Computed values

[r2SCAN+rVV10] Pb₁₄GdAgS₁₆ [R3̄m]: heat of formation = -0.77 eV atom⁻¹
[an estimate of Ce³⁺'s light (r2SCAN+U ΔSCF and a learned potential's force constants)] Y₂Si₃O₃N₄ melilite: estimated ΔE_Stokes(Ce³⁺) = 0.21 eV, estimated bandwidth of each component of the Ce³⁺ emission doublet at room temperature = 201 meV
[HSE] BeCO₃ (beryllium carbonate) [P3₁21]: calculated min. direct gap = 8.18 eV
[r2SCAN+U] V₂O₅ (vanadium pentoxide) [I4̄]: net magnetic moment μ = 0.00 Bohr magnetons per atom
[r²SCAN] (001) Sc₅Ir₄Ga surface [Pmma]: E_surf = 1.42 J/m^2
[GGA-PBEsol] YGe [Pnma]: crystallographic density D_x = 6.10 g/cm³, energy above the convex hull of competing phases = -47 meV/atom, N(E_F) = 0.45 per eV per atom
[r²SCAN] Co₃BeAl₂ [P3̄m1]: current spin polarisation (positive for majority spin) = 0.00 %, ω_p,min over all directions = 4.94 eV, highest Drude plasma frequency along any direction = 5.10 eV, ρ × λ = 12.3 10⁻¹⁶ Ω m², resistivity–mean free path product along the most favorable axis = 12.2 10⁻¹⁶ Ω m², (ρλ)_max (worst axis) = 12.5 10⁻¹⁶ Ω m²
[r²SCAN] Ca2CrO4 [Pbam], (011) surface: E_surf = 0.72 J/m^2
[HSE] Ca₇Mn₁₆BeAs₁₆ [Cm]: calculated bandgap energy = 0.73 eV
[r²SCAN] TiHg₂ [I4/mmm]: bulk modulus B_0 = 89 GPa
[r2SCAN+rVV10] (101̄) C₃AsN₃F₈ surface [C2/c]: E_surf = 0.13 J/m^2
[an optimally tuned hybrid with spin-orbit coupling] Cs₆RbSiAs₇S₁₅ [P1]: calculated bandgap energy = 3.52 eV
[GW (G0W0 from r2SCAN)] Zn8Ge6IrNbO24 [P-1], start: r²SCAN: calculated bandgap energy = 2.57 eV
[r²SCAN] Hf3NbC4 [Pm-3m], dilute Ag solute: heat of solution of silver on the carbon sublattice = 4.50 eV, solution energy of Ag on the C site at saturation = 4.50 eV, Ag_C defect relaxation volume ΔV_rel = 15.3 Å³
[r²SCAN] La2LuZr4S10 [Cmcm]: net magnetic moment μ = 0.00 Bohr magnetons per atom
[HSE] Be₃Zr₂O₇ [P4̄2₁m]: calculated min. direct gap = 5.42 eV, calculated E_g^SOC = 5.34 eV
[r²SCAN] Zr₂Sn [P6₃/mmc], oxygen at an interstitial site: ΔM_tot of the cell on adding one O atom = 0.50 Bohr magnetons
[r²SCAN] LiBeGa3As4 [I222]: heat of formation = -0.45 eV atom⁻¹
[r2SCAN+rVV10] Li10RhIrPd8In12 [F-43m], (111) surface: E_surf = 1.04 J/m^2
[r²SCAN] Ta₂O₅ (tantalum pentoxide) [C2/m]: heat of formation = -3.08 eV atom⁻¹; vs measured: Ta2O5 (phase not stated): formation enthalpy = -2090 kJ/mol (298 K)
[r²SCAN] (010) NiRh₂Bi₆ surface [P2₁/c], treated as non-magnetic: E_surf = 0.71 J/m^2
[GGA-PBEsol] Ir₃Si [I4/mcm]: cell volume per atom = 13.6 Å3/atom
[r²SCAN] Ti₂Ir₂PtZn [C2/m]: net magnetic moment μ = 0.00 Bohr magnetons per atom
[r2SCAN+rVV10] RaMgF4 [Cmcm]: shear elastic modulus = 37 GPa, Young's modulus = 93 GPa